Computed values

[DFT-PBEsol] Bi/Na-substituted SrTiO3 in the perovskite structure (1 Sr-site Bi and 1 Sr-site Na per 8 f.u.), minimum-energy configuration among those sampled, fully optimized, P1 symmetry, a ≤ b ≤ c in pseudocubic notation (remark: the same calculation in r2SCAN+rVV10 missed its lab check; functionals give different space groups; the cell is polar, so this may be a frozen ferroelectric's response; omits the quantum motion that keeps real SrTiO3 non-polar): soft-mode frequency along a = 43 cm-1, soft-mode frequency along b = 25 cm-1, soft-mode frequency along c = 65 cm-1, soft-mode share of the ionic permittivity along a = 0.11, soft-mode share of the ionic permittivity along b = 0.17, soft-mode share of the ionic permittivity along c = 0.15
[r2SCAN+rVV10] perovskite BaTiO3/BaZrO3 (110) superlattice, alternating 1 and 1 cation layers, zero stress, space group P4mm, pseudocubic axes with a ≤ b (remark: this method missed its lab check; the cell is polar, so this may be a frozen ferroelectric's response): soft-mode frequency along a = 147 cm-1, soft-mode frequency along b = 147 cm-1, soft-mode frequency along c = 140 cm-1, soft-mode share of the ionic permittivity along a = 0.29, soft-mode share of the ionic permittivity along b = 0.29, soft-mode share of the ionic permittivity along c = 0.43
[DFT-PBEsol] perovskite BaZrO3 with 1 La for Ba and 1 N for O in 8 formula units, lowest arrangement found, stress-free, space group P1, pseudocubic axes a ≤ b ≤ c (remark: the same calculation in r2SCAN+rVV10 missed its lab check; functionals disagree on whether it's polar; the cell is polar, so this may be a frozen ferroelectric's response): soft-mode frequency along a = 38 cm-1, soft-mode frequency along b = 38 cm-1, soft-mode frequency along c = 198 cm-1, soft-mode share of the ionic permittivity along a = 0.16, soft-mode share of the ionic permittivity along b = 0.23, soft-mode share of the ionic permittivity along c = 0.19
[r2SCAN+rVV10] La/Li-substituted SrZrO3 in the perovskite structure (1 Sr-site La and 1 Sr-site Li per 8 f.u.), unstressed, most stable arrangement identified, Pm space group, pseudo-cubic notation with a ≤ b ≤ c (remark: this method missed its lab check; the cell is polar, so this may be a frozen ferroelectric's response): soft-mode frequency along a = 92 cm-1, soft-mode frequency along b = 222 cm-1, soft-mode frequency along c = 211 cm-1, soft-mode share of the ionic permittivity along a = 0.21, soft-mode share of the ionic permittivity along b = 0.13, soft-mode share of the ionic permittivity along c = 0.15
[r2SCAN+rVV10] TiO2 (anatase, 12 f.u.) with 2 of the Ti sites occupied by La and 1 of the O sites vacant, most stable configuration found, fully relaxed cell, P1 symmetry, ideal anatase axes with a ≤ b (remark: this method missed its lab check; the anatase cell is probably only metastable; the anatase cell is partly reconstructed): soft-mode frequency along a = 215 cm-1, soft-mode share of the ionic permittivity along c = 0.09
[DFT (LDA)] RP-structured Ba4Zr3O10, biaxially strained (001) film (-2%), Cmce phase, ideal Ruddlesden-Popper axes with a ≤ b (remark: the same calculation in r2SCAN+rVV10 missed its lab check; the Ruddlesden-Popper cell can't hold tilts that may lower it; r2SCAN+rVV10 missed a lab check of how strain shifts anatase's soft mode): soft-mode frequency along a = 122 cm-1, soft-mode frequency along b = 122 cm-1, soft-mode frequency along c = 157 cm-1, soft-mode share of the ionic permittivity along a = 0.22, soft-mode share of the ionic permittivity along b = 0.22, soft-mode share of the ionic permittivity along c = 0.28
[DFT (LDA)] La/Na-substituted BaZrO3 in the perovskite structure (1 Ba-site La and 1 Ba-site Na per 8 f.u.), minimum-energy configuration among those sampled, fully optimized, P-4m2 symmetry, a ≤ b ≤ c in pseudocubic notation (remark: the same calculation in r2SCAN+rVV10 missed its lab check): soft-mode frequency along a = 64 cm-1, soft-mode frequency along b = 64 cm-1, soft-mode frequency along c = 60 cm-1, soft-mode share of the ionic permittivity along a = 0.15, soft-mode share of the ionic permittivity along b = 0.15, soft-mode share of the ionic permittivity along c = 0.26
[DFT-PBEsol] perovskite BaZrO3 with 1 In for Zr and 1 Ta for Zr in 8 formula units, lowest arrangement found, stress-free, space group P-1, pseudocubic axes a ≤ b ≤ c (remark: the same calculation in r2SCAN+rVV10 missed its lab check; its symmetry isn't settled): soft-mode frequency along a = 96 cm-1, soft-mode frequency along b = 96 cm-1, soft-mode frequency along c = 101 cm-1, soft-mode share of the ionic permittivity along a = 0.23, soft-mode share of the ionic permittivity along b = 0.17, soft-mode share of the ionic permittivity along c = 0.30